Simulation summary

According to optB88-vdW//rev-vdW-DF2, the reaction Ru(EtCp)2* + O* → Ru(cyclo[C(CH2CH3)CCHCHCH])(EtCp)* + OH* on Ru(10-15) (remark: this method puts whole depositions too far uphill) has a reaction energy at infinite separation of the adsorbed species of -1.94 eV.
At the r²SCAN+rVV10//rev-vdW-DF2 level, Al(CH₃CH(CH₂)CH₃)Cl* → Al(CH₃CH(CH₂)CH₃)* + Cl* on the Al/Ni-terminated NiAl(110) surface (remark: this method puts whole depositions too far uphill) shows a reaction energy at infinite separation of the adsorbed species of 0.33 eV.
At the rev-vdW-DF2//r²SCAN+rVV10 level, CoCp(CO)2 adsorbed on Si(100)-(2×1), with one OH and one H on each dimer, and every OH on the same side of the row (non-dissociative adsorption, θ = 0.85 nm⁻²) (remark: not checked against measurements) shows an adsorption energy E_ads (negative = exothermic) of -0.55 eV.
According to r²SCAN + Landauer transport, the bcc Mo(110) / about 7 Å of melt-quenched MoO2 / hcp Ru(0001) junction (the lowest in energy of 3 small samples, listed from the bottom up, matched at 14:15 surface cells, strained by up to 1.4%, each crystal's close-packed rows turned from the last one's by 11°) (remark: this method missed its lab check on sharp joins of pure metals; a learned potential made the glass; the film has reacted with the leads) has an areal resistance of 9.11 fΩ m², a mean probability of electron backscattering into the lower Mo for incidence from that side of 91.4 %, an electron reflection coefficient R (mean), top Ru side incidence of 93.9 % and a specific Landauer conductance (per unit area) of 0.1016 ×10¹⁵ S/m².